Calculations on an ordered monolayer of the alcohol C8H18O (R-OH → RO* + ½ H2, R = octyl) on bare (0001)-oriented cobalt surface (3.81 molecules per nm², 1 per cell) with BEEF-vdW on rev-vdW-DF2 geometries (remark: not checked against measurements; uncertain by about 0.2 μB) yield a spin moment change Δms of the FM slab on coating of 0.1 μB per molecule.